Simulation summary

ScIr$_3$B (Pm$\bar{3}$m, #221) was studied in PBEsol, where its formation energy from the elements equals -0.63 eV per atom.
Within r²SCAN+rVV10 with HSE06 band edges, SrCN$_2$(01$\bar{1}$2) on top of trigonal Si$_3$N$_4$(10$\bar{1}$0) is found to have a barrier height for holes going from SrCN$_2$ to Si$_3$N$_4$ of -1.19 eV and a barrier height for electrons going from Si$_3$N$_4$ to SrCN$_2$ of -2.92 eV.